Simulation summary

crystal	symmetry	theory	volume [Å³ per atom]
tetragonal MgAgNaSiTe4	No. 82	HISS	33